First-principles data

B on Sb's site in Al8SbAs7 (F-43m) (an ordered alloy) was studied in r2SCAN meta-GGA, where its net atomic charge of B from Bader analysis, defect charge state -1 equals -2.78 e and its net atomic charge of B from Bader analysis, defect charge state -2 equals -3.05 e. A neutral B atom on Al's site in H-covered AlN(0001) surface with (2×2) periodicity and N adatoms (lateral cell area of 1.00 nm²) was studied in r²SCAN+rVV10, where its Bader charge of the B atom (in the top atomic layer (a covered site)) equals 2.13 e and its B Bader charge (5th atomic layer) equals 2.19 e. The B<sub>i</sub> defect in zinc-blende CdTe was studied in r²SCAN+rVV10, where its net atomic charge of B from Bader analysis, defect charge state +3 equals 0.06 e, its net atomic charge of B from Bader analysis, defect charge state +1 equals -0.02 e, its net atomic charge of B from Bader analysis, defect charge state 0 equals -0.21 e and its net atomic charge of B from Bader analysis, defect charge state -1 equals -0.21 e.